DFT results

* Sr$_{24}$V$_{15}$SbO$_{64}$ (R3m, #160): r²SCAN total magnetic moment per atom 0.0 μ_B/atom
* Ti$_4$BN$_2$ (Cmcm, #63): GGA-PBEsol total magnetic moment per atom 0.0 μ_B/atom
* Sr$_2$PdBe (R3m, #160): r2SCAN+rVV10 total magnetic moment per atom 0.0 μ_B/atom
* Sc$_2$OsSn (Fm$\bar{3}$m, #225): r2SCAN+rVV10 total magnetic moment per atom 0.0 μ_B/atom
* ZrTi$_5$N$_6$ (C2/m, #12): r²SCAN total magnetic moment per atom 0.0 μ_B/atom
* purpurite (manganese(III) phosphate): r2SCAN+U total magnetic moment per atom 0.7 μ_B/atom
* NbAl15C8 (P3m1): r²SCAN total magnetic moment per atom 0.0 μ_B/atom
* ordered MgSe$_{0.5}$S$_{0.5}$ (P$\bar{4}$m2, #115): HSEsol total magnetic moment per atom 0.0 μ_B/atom